DFT results

Within DD-r²SCAN, substitutional P on the O site (PO) in wurtzite zinc monoxide (P63mc) (spin magnetic moments of 0 and 1 μB in charge states +5 and +4, respectively, metastable in charge state +5) (remark: it has rearranged away from the named sites; the same atoms are lower as another defect; one charge is never the lowest (negative U); an unsure charge correction; such values missed their lab check) is found to have an E_abs for electron photoemission to the conduction band from q = +4 (vertical) of 3.00 eV and a vertical optical emission energy, defect to valence band, charge +4 before capture of 0.35 eV.

A F–Zn defect pair (FO–ZnAl) in alpha-aluminum(III) oxide (charge +1, spin 1/2, about C1 symmetry, nucleus: F with 2 Al at 1.89 to 1.96 Å, part of the defect, 2.72 Å from the atom with the most spin) was studied in r²SCAN on HSE06 geometries, where its net spin within the atom's Voronoi cell equals -0.002 electrons.

Within RPBE, F segregated at the Σ9 (114)[1-10] symmetric tilt grain boundary in fcc Cu (one solute per 1.08 nm² of boundary area) (remark: the same calculation in r2SCAN missed its lab check) is found to have an E_seg at the most favorable segregation site, relative to a substitutional site in bulk Cu (negative if bound) of -0.40 eV.

*MoO2I2 → *MoO2I + *I on CO*-precovered Mo(321), 7.2 CO* nm⁻² (surface cell area 1.11 nm²) was studied in harmonic transition-state theory on rev-vdW-DF2 (remark: this method missed its lab check on clean surfaces' barriers; the saddle has no imaginary mode on a rigid slab; the surface itself rearranges; the layer rearranges into a higher form than its reference, and a lower one may exist; may be too fast, as any rise to the separated fragments isn't counted), where its log10 of the reactive sticking probability at 300 °C, assuming no blocking by the layer equals 0.0.

Substitutional Tc on the Ti site (TcTi) in rutile (titanium(IV) oxide) (total magnetic moment 3 μB for q = 0 and 2 μB for q = -1) was studied in HISS (remark: a lower electronic state was found; depends on the cell's size; such values missed their lab check), where its energy released on relaxing charge state 0 from the equilibrium geometry of charge state -1 to its own equals 0.97 eV, its Huang–Rhys factor S for relaxation in charge state 0 from the geometry of charge state -1 equals 18, its effective phonon energy at charge 0, 0/-1 configuration coordinate equals 48 meV, its energy released on relaxing charge state -1 from the equilibrium geometry of charge state 0 to its own equals 0.92 eV, its Huang–Rhys factor S for relaxation in charge state -1 from the geometry of charge state 0 equals 17 and its effective phonon energy at charge -1, 0/-1 configuration coordinate equals 46 meV.

interstitial carbon near the interface of nitridated SiO2 on 4H-polytype SiC(11-20) (0.9 Å into the amorphous SiO2 from interface 2, bonded to 1 N at charge +2, bonded to 1 H + 1 O + 2 Si at charge -2, Fermi level at the VBM of 4H-SiC, against graphite) was studied in HISS (remark: one site in one model; includes a wider rearrangement of the stack; the defect moves or rebonds away from this site; not checked against measurements), where its formation energy (q = -2) equals 11.97 eV.

aluminum substituting for gallium together with added fluorine near the amorphous HfO2/amorphous InGaZnO4 interface (z = 2.9 Å into amorphous InGaZnO4, with z = 0 at interface 1) was studied in HISS (remark: one site in one model; a metastable level in HSE06; involves a charge at which the stack's own anions bond to each other; the same calculation in HSE06 missed its lab check), where its thermodynamic transition level ε(+1/0) relative to the valence band maximum of amorphous InGaZnO4 equals 2.42 eV.

Within DFT-r2SCAN, a F–Ti defect pair (FO–TiHf) in monoclinic hafnium(IV) oxide (P21/c) (O site, CN = 3 (Hf), d_avg = 2.08 Å, M = 0 μB (q = +1), 1 μB (q = 0), metastable at q = 0) is found to have a total mass-weighted distortion ΔQ (+1/0) of 1.70 amu^½ Å and a largest atom displacement on changing charge state, +1/0 of 0.13 Å.

Within HSE06-D3(BJ)//r²SCAN+rVV10 with a ωB97M-V cluster correction, the etch step (*Si)(*SiH)2Si• + SF6(g) → (*Si)(*SiH)2SiF + SF5(g) (the dangling bond taking F from SF6) on hydrogen-terminated silicon (110) with one Si-H bond per top-layer atom (1.25 nm² surface cell) (remark: r2SCAN+rVV10 missed its lab check on barriers; semilocal DFT tends to lower or remove radicals' barriers) is found to have an energy barrier from the adsorbed reactants to the transition state of 0.66 eV, a ΔE‡ measured from the separated reactants of 0.50 eV, an E(TS) − E(adsorbed products) of 2.17 eV and an overall activation energy (maximum energy rise from any state to any later state, desorption included) of 0.66 eV.

Within r²SCAN+rVV10, a slab model of the monoclinic Hf0.5Zr0.5O2 (-111) surface (P21/c, free-standing, 3 cation layers) (hafnium planes alternating with zirconium planes, each surface having 4 oxygen atom(s) per 44 Å² cell replaced with 2 fluorine atoms apiece) (remark: not checked against measurements) is found to have a cation layer 1 effective coordination number (layers numbered from the higher-vacuum-level side) of 6.7, a cation layer 2 effective coordination number (layers numbered from the higher-vacuum-level side) of 6.8 and a cation layer 3 effective coordination number (layers numbered from the higher-vacuum-level side) of 6.6.

P diffusing interstitially in titanium monosilicide (Pnma) (along the [010] axis of maximum diffusivity) was studied in r²SCAN + harmonic transition-state theory (remark: not checked against measurements; most of the impurity would be trapped at vacancies, so a measured diffusivity would be lower), where its log10 of the diffusion coefficient in m²/s at 100 °C equals -26.2, its log10 of the diffusion coefficient in m²/s at 400 °C equals -17.5, its log10 of the diffusion coefficient in m²/s at 800 °C equals -13.5, its diffusion Ea (local Arrhenius slope, 400 °C) equals 1.43 eV and its base-10 logarithm of the Arrhenius prefactor for diffusion in m²/s at 400 °C equals -6.8.

Within HSE06+D3(BJ), a NH-decorated O vacancy near the interface of amorphous HfO2 on a WS2 monolayer (z = 1.1 Å into amorphous HfO2, with z = 0 at interface 1) (remark: one site in one model) is found to have a total spin magnetization in charge state 0 of 0.00 μ_B.

Within DFT-r2SCAN, substitutional Ga on the Mo site (GaMo) in Mo3Al (Pm-3n) (remark: not checked against measurements) is found to have a heat of solution of gallium (references: bulk Ga and bulk Mo) of 1.31 eV.

Within DFT-r2SCAN, a N–Sc defect pair (NO–ScZr) in monoclinic zirconium(IV) oxide (charge +4, at a 3-fold site of O, C1 symmetry, atom: the defect's N, with 3 O, 1 Sc and 2 Zr as neighbours) (remark: the structure may be metastable in r2SCAN) is found to have an on-site force constant along the stiffest axis (all other atoms fixed) of 37.4 eV/Å², an on-site IFC (intermediate axis, other atoms fixed) of 28.3 eV/Å² and a minimum principal value of the onsite force-constant tensor Φii (all other atoms clamped) of 20.1 eV/Å².

Within rev-vdW-DF2, Cu(Me-amd) adsorbed on Al-terminated θ-CuAl2(001) precovered with 2.2 Me-amd per nm² (1.83 nm² cell, Me-amd: N,N'-dimethylacetamidinate) (remark: this method missed its lab check on clean surfaces; the surface itself rearranges; it may split as it lands; an adsorbed state may be short-lived; the layer has a lower arrangement that the search missed; the clean surface's cell may differ in width) is found to have a coverage-induced change in adsorption energy from the clean surface (positive if weaker) of 0.21 eV.

An O atom (bonded to 4 In; 2.97 Å from the defect) at an O vacancy holding two H (charge +2; as one H on metal and a hydroxyl; the missing O was bonded to 2 In and 1 Ga; nearest metals Ga at 1.9 Å, In at 2.2 Å, In at 2.2 Å, In at 3.4 Å and In at 3.7 Å) in amorphous ternary oxide containing indium and gallium in a mole ratio of 2 to 1 was studied in LAK on r²SCAN geometries (remark: such values missed their lab check; a learned potential made the glass), where its ¹⁷O QCC (C_Q) equals -1.68 MHz.

Within r²SCAN on r²SCAN+rVV10 geometries, a slab model of the monoclinic ZrO2 (-111) surface (P21/c, free-standing, 6 cation layers) (with 2 H2O taken up on each face, doped with 1 La for Zr and 1 interstitial H per 44 Å² cell, dopants in the second cation layer) (remark: the same calculation in r2SCAN+rVV10 missed its lab check) is found to have an E_seg(La) relative to mid-slab sites (negative if the segregated site is preferred) of -0.116 eV per La.

A missing S atom (VS) in zinc blende ZnS (F-43m) (total magnetic moment 1 μB for q = +1 and 0 μB for q = 0) was studied in DFT-HSE06 (remark: one charge is never the lowest (negative U); one vibration describes it poorly; such values missed their lab check), where its Huang–Rhys factor S for relaxation in charge state +1 from the geometry of charge state 0 equals 130, its effective phonon energy at charge +1, +1/0 configuration coordinate equals 9 meV, its Huang–Rhys factor S for relaxation in charge state 0 from the geometry of charge state +1 equals 86, its effective phonon energy at charge 0, +1/0 configuration coordinate equals 14 meV and its emission bandwidth at 0 K for electron capture by a center of charge +1 equals 0.25 eV.

A C atom (in CH3; bonded to 3 H, and to 3 W of the surface) of the adsorbed product of the step InMe3 → InMe2* + Me* on half-monolayer (2×1) phase of O in triply coordinated sites on W(110) (adsorbed at an areal density of 0.88/nm²) was studied in r²SCAN on r²SCAN+rVV10 geometries (remark: the product may have lower forms), where its Bader effective charge of carbon in the ground state equals -0.53 e, its Q_Bader of C (final state, incl. core-hole charge) equals -1.26 e and its Bader electrons gained by the adsorbate upon core-hole creation (overestimates the charge transfer) equals 0.59.

The band of the rock of CH2 bonded to C and Ru (mixed with the wag of CH2 bonded to C and Ru; one mode per cell) at the reacting site after the step O-H* + Ru(EtCp)(dmpd) → O-Ru(dmpd)* + EtCpH (dmpd = 2,4-dimethylpentadienyl) on (101) surface of α-cristobalite SiO2 with 4.9 Q³ silanols/nm² (cell area 1.6 nm²) was studied in r²SCAN+rVV10 (remark: the product may have lower forms), where its contrib. of named motion to band equals 30 %.

Within DFT-r2SCAN, an O vacancy with one H 3.0 Å away (charge 0; as H on metal; the missing O was bonded to 2 Ga and 1 Zn; the metals nearest to the vacant site are Zn at 2.1 Å, In at 2.1 Å, In at 2.5 Å, Ga at 3.2 Å and Ga at 3.6 Å) in amorphous InGaZnO_x (In/Ga/Zn molar ratio 2/3/1) (remark: not checked against measurements; a learned potential made the glass; this form is never the stable one in HSE06) is found to have a standard deviation of the full EPR spectrum due to In, Ga and H hyperfine splittings of 589.2 mT, a standard deviation of the complete electron paramagnetic resonance line shape from hyperfine coupling to all indium, gallium and hydrogen nuclei but the single largest contributor of 15.1 mT and a PR_spin (fraction of cell, ≈170 atoms) of 0.029.

the reaction Cu(dmap)2* + H* → Cu(dmap)* + Hdmap* on Al/Cu-terminated η2-CuAl(001) (axes b < c < a) (Hdmap: 1-dimethylamino-2-propanol, dmap: 1-dimethylamino-2-propoxide) was studied in rev-vdW-DF2, where its Cu–O distance in the transition state, breaking bond equals 2.47 Å, its r(O···H) of the newly forming bond in the transition structure equals 1.29 Å, its magnitude of the TS imaginary frequency with the slab atoms held fixed equals 1331 1/cm, its Bader charge on the adsorbate in the transition state (net) equals -1.21 e and its ZPE correction to the forward barrier equals -0.12 eV.

Ni on the Al sublattice at the Σ5 (310)[001] symmetric tilt GB of Cu3Au-type Al3Sc (solute swapped for an Al atom 1.8 Å from the plane of the boundary, one per 1.06 nm² of boundary area) was studied in DFT-r2SCAN (remark: not checked against measurements), where its E_seg relative to a substitutional site in bulk Al3Sc (negative if bound) equals -0.33 eV.

Within LC-ωPBE-D3(BJ)/SMD//B3LYP-D4, the oxidation of the Si-Si bond in the silicon cluster model SiH2(SiH3)-SiH3 by H2O2 in aqueous solution (microsolvated by 2 additional H2O, c(etchant) = 1 mol/L, oxidation in multiple steps) (remark: this method missed its lab check) is found to have a free energy of activation ΔG_act (25 °C, max. rise from reactants or any prior minimum) of 130.7 kJ mol⁻¹ and a log10(k_Eyring/s⁻¹) per bond at 25 °C with 1 mol/L etchant of -10.1.